Calculated properties

We ran PET-OMat-S+D3(BJ) (machine-learned potential) on a two-dimensional crystal of CdI2-type MgBr2 (2 ML) and found that its cleavage energy is 0.21 J/m². When a neutral Se monovacancy in rock-salt BaSe in No. 225 (32-site supercell) is calculated with PBE+D3(BJ) (remark: doubtful: the moment doesn't fit the electron count, so bands are partly filled on this k-mesh), the net spin moment of the cell is 0.750 μB and the largest spin moment on one atom is 0.140 μB. We ran PBE on the (010) surface of Co2Si in Pnma (3.7 Å film) and found that its density of states within about 0.2 eV of the Fermi level is 1.105 states/eV per atom, its spin polarisation near the Fermi level is -42.93 % and its largest spin moment on one atom is 1.307 μB. We ran r²SCAN+D3(BJ) on a sheet of In2AlGaSe2Te2 in Pm (1 layer) (remark: doubtful) and found that its ionization energy is 5.97 eV. We ran r²SCAN+D3(BJ) on a two-dimensional crystal of orthorhombic AgF2 (2 ML) and found that its work function is 6.96 eV. We ran PBE on a substitutional In impurity at the W site (site 2 of 2) in hexagonal WN in No. 194 (1-in-16 replacement) and found that its lattice constant a is 2.863 Å, its lattice constant c is 11.81 Å, its mean distance from the doped site to its 6 nearest neighbours is 2.401 Å and its change in volume per atom is 1.996 %. When monoclinic TiMo5(100) surface in No. 10 (8.3 Å thick film) is calculated with WC, the density of states within about 0.2 eV of the Fermi level is 0.975 states/eV per atom. When B20 NiSi(001) surface (4.5 Å thick film) is calculated with vdW-DF2 (remark: doubtful: it includes the strain energy of another functional's geometry), the surface energy is 0.49 J/m².